Computed values

Formula & Space group & Functional & Result \\
\hline
SrNiSn$_{2}$ intermetallic & Cmcm, orthorhombic & DFT (PBE) & calculated energy gap 0.00 eV \\
RhBO3 & R-3c & hybrid DFT (HSE06) & calculated smallest direct gap 3.27 eV \\
Ge incorporated in Si(001) under H exposure with Δμ(H) = −0.38 eV & - & our DFT code (LDA) & γ$_{surf}$ 0.690 J/m^2; clearing chemical potential -1.05 eV; separation from the nearest phase boundary 0.18 eV \\
GaSb grown in a hydrogen ambient (10^−1 bar, 700 °C, anion share 0) with Zn at a doping level of 10^20.6 cm⁻³ and given a post-growth anneal at 400 °C & - & VASP (PBEsol with hybrid band edges) & log10 of the free hole concentration p in cm⁻³ 20.55; acceptor ionization energy 0.0107 eV; log₁₀ of the solubility C$_{sol}$ in cm⁻³ 20.13 \\